Simulation summary

Within rev-vdW-DF2, the surface step Rh(acac)(CO)2* → Rh(acac)(CO)* + CO* on O-precovered Rh(211) (7.9 O/nm²) (1.78 nm² cell, acac: acetylacetonate) (remark: this method missed its lab check on clean surfaces' barriers; the surface itself rearranges) is found to have an energy barrier for the surface reaction from the adsorbed initial state of 0.87 eV.

Within RPBE//rev-vdW-DF2, the reaction Mo(CH2CHCH2)Cp(CO)2* → MoCp(CO)2* + CH2CHCH2* on Mo(110) precovered with 4.6 O per nm² (A = 1.75 nm²) is found to have an energy barrier for the surface reaction from the adsorbed initial state of 0.41 eV.

the H2O* → OH* + H* step on ruthenium(0001) carrying 3.1 preadsorbed N,N'-dimethylacetamidinate (Me-amd) ligands per nm² (1.59 nm² cell, Me-amd: N,N'-dimethylacetamidinate) was studied in optB88-vdW//rev-vdW-DF2 (remark: the same calculation in rev-vdW-DF2 missed its lab check on clean surfaces' barriers), where its energy barrier for the surface reaction from the adsorbed initial state equals 0.48 eV and its reverse Ea relative to isolated adsorbed products equals 0.97 eV.

Within rev-vdW-DF2, the splitting of surface-bound HCOOH into surface-bound COOH and one hydrogen adatom on iridium (111) precovered with methylcyclopentadienyl at an areal density of 1.9 nm⁻² (A = 1.61 nm²) (remark: this method missed its lab check on clean surfaces' barriers) is found to have an energy barrier for the surface reaction from the adsorbed initial state of 0.36 eV and a reverse Ea relative to isolated adsorbed products of 1.17 eV.

the reaction CH3C(CH)O* → CH2C(CH)O* + H* on Al/Ru-terminated RuAl(110) was studied in rev-vdW-DF2 (remark: this method missed its lab check), where its energy barrier for the surface reaction from the adsorbed initial state equals 0.67 eV.

the surface reaction cyclo[C(CH3)(SiH3)CHCHCHCH]* → cyclo[C(CH3)(SiH2)CHCHCHCH]* + H* over the Si-terminated (210) facet of HfSi (axes b < c < a) was studied in rev-vdW-DF2 (remark: this method missed its lab check), where its energy barrier for the surface reaction from the adsorbed initial state equals 0.14 eV and its energy of the activated complex relative to the reactant in the gas phase equals -1.84 eV.

Within optB88-vdW//rev-vdW-DF2, the reaction Cu(hfac)(cod)* → Cu(hfac)* + cod* on Al-terminated θ-CuAl2(001) precovered with 3.8 CH3 per nm² (1.83 nm² cell, cod: 1,5-cyclooctadiene, hfac: hexafluoroacetylacetonate) (remark: the same calculation in rev-vdW-DF2 missed its lab check on clean surfaces' barriers; the surface itself rearranges; a bond is so stretched that an adsorbate may be little more than its pieces; an adsorbed state may be short-lived; it may split as it lands; the saddle has no imaginary mode on a rigid slab; the search may have missed a lower arrangement of the layer; further bonds break past the saddle) is found to have an energy barrier for the surface reaction from the adsorbed initial state of 0.89 eV.

the reaction Si3H8* → SiH3SiH2SiH2* + H* on Si-terminated C54-TiSi2(111) precovered with 10.3 CH3 per nm² (1.36 nm² cell) was studied in r2SCAN+rVV10//rev-vdW-DF2 (remark: the same calculation in rev-vdW-DF2 missed its lab check on clean surfaces' barriers; the surface itself rearranges; it may split as it lands; the layer has a lower arrangement that the search missed; the layer rearranges into a lower form than its reference; may include a further rebuilding of the surface; the barrier may be too low, as DFT didn't follow the whole path), where its energy barrier for the surface reaction from the adsorbed initial state equals 1.77 eV.

the reaction CH3OH* → CH3* + OH* on Co/Si-terminated CoSi2(110) was studied in RPBE//rev-vdW-DF2, where its energy barrier for the surface reaction from the adsorbed initial state equals 1.19 eV and its energy of the activated complex relative to the reactant in the gas phase equals 1.01 eV.

the reaction Hf(CH3)(NH2)Cp2* → Hf(CH3)Cp2* + NH2* on Hf/N-terminated HfN(100) was studied in rev-vdW-DF2 (remark: this method missed its lab check), where its energy barrier for the surface reaction from the adsorbed initial state equals 0.83 eV.

Within RPBE//rev-vdW-DF2, H atom transfer from adsorbed AlHCl2 to the Al-terminated NiAl(100) surface, leaving AlCl2* is found to have an energy barrier for the surface reaction from the adsorbed initial state of 0.25 eV and an energy of the activated complex relative to the reactant in the gas phase of -1.54 eV.

Cl atom transfer from adsorbed Al(C2H5)Cl2 to the Al-terminated Ni2Al3(10-11) surface, leaving Al(C2H5)Cl* was studied in rev-vdW-DF2 (remark: this method missed its lab check), where its energy barrier for the surface reaction from the adsorbed initial state equals 0.37 eV and its energy of the activated complex relative to the reactant in the gas phase equals -2.04 eV.

Within r2SCAN+rVV10//rev-vdW-DF2, the elementary step CH2NCH* → CH2NC* + H* on the Al/Cu-terminated η2-CuAl(001) surface, with cell axes ordered b < c < a (remark: the same calculation in rev-vdW-DF2 missed its lab check) is found to have an energy barrier for the surface reaction from the adsorbed initial state of 1.56 eV.